Within anisotropic Eliashberg theory in PBEsol, Cr3Si-type Mo$_3$Pt is found to have a T$_c$ obtained by solving the anisotropic Eliashberg equations of 9.2 K. When Mo3Pt (Pm-3n) is measured, the superconducting temperature is 4.56 K (A15).

Zr2AgH2 in I4/mmm was studied in anisotropic Eliashberg theory in PBEsol, where its T$_c$ obtained by solving the anisotropic Eliashberg equations equals 3.2 K.